{"compound": "otherwise H-terminated Si(110)", "system": "band of the Si-H stretch of SiH bonded to three Si (2 modes per cell) beside the reacting site before the step SiH3Cl(g) → SiH3* + Cl* (at two bonded surface atoms (bare Si and bare Si)), 1.3 nm² surface cell", "method": "GGA-PBEsol", "remark": "not checked against measurements", "IR band intensity per simulation cell (electric field along the surface normal) [km/mol]": 14}
{"compound": "α-cristobalite SiO₂(101) with a single-silanol density of 4.9 nm⁻²", "system": "band of the O-H stretch of OH bonded to Zr (the 3rd highest in wavenumber of 3 such; one mode per cell) at the reacting site before the step Zr-O-H* + Hf(NMe2)4 → Zr-O-Hf(NMe2)3* + HNMe2 (earlier: ZrCl4 binds at O-H and loses Cl as HCl, then H2O replaces the grafted group's Cl with OH, releasing HCl (three times)), 1.6 nm² surface cell", "method": "rev-vdW-DF2", "remark": "not checked against measurements", "IR band intensity per simulation cell (electric field along the surface normal) [km/mol]": 17}
{"compound": "hydroxylated (1̄11) surface of monoclinic HfO₂ with 2.3 terminal OH/nm² and 2.3 bridging OH/nm²", "system": "band of the antisymmetric Hf-O stretch of O bonded to four Hf (one mode per cell) at the reacting site before the step O-H* + O-Hf(OH)3* → (O)2Hf(OH)2* + H2O (earlier: HfCl4 binds at O-H and loses Cl as HCl, then H2O replaces the grafted group's Cl with OH, releasing HCl (three times)), 1.3 nm² surface cell", "method": "r²SCAN+rVV10", "remark": "not checked against measurements; less sure, as it couples to atoms that were held", "IR band intensity per simulation cell (electric field along the surface normal) [km/mol]": 3.7}
{"compound": "OH-terminated amorphous InGaZnO₄ (6.9 OH nm⁻²)", "system": "band of the Si-H stretch of SiH2 bonded to N and O (the higher in wavenumber of 2 such; one mode per cell) at the reacting site before the step O-SiH2(NHtBu)* + H2O → O-SiH2(OH)* + tBuNH2 (earlier: SiH2(NHtBu)2 binds at O-H and loses NHtBu as tBuNH2), 1.2 nm² surface cell", "method": "GGA-PBEsol", "remark": "not checked against measurements; one small patch, and a learned potential made the glass; rough, from few k-points", "absolute IR intensity A per cell (E ∥ surface, both directions summed) [km/mol]": 53}
{"compound": "(101̄0) surface of β-Si₃N₄ bearing 4.5 NH₂ and 4.5 NH per square nanometer", "system": "band of the antisymmetric C-H stretch of CH3 bonded to N (the 2nd highest in wavenumber of 3 such; 4 modes per cell) at the reacting site after the step N-H* + Hf(NMe2)4 → N-Hf(NMe2)3* + HNMe2, 1.3 nm² surface cell", "method": "GGA-PBEsol", "remark": "not checked against measurements; the product may have lower forms", "IR band intensity per simulation cell (electric field along the surface normal) [km/mol]": 24}